monoclinic As3La6P2Sb (Cm)
functional: r2SCAN meta-GGA
average distance from the La site to its 6 nearest neighbors: 3.110 Å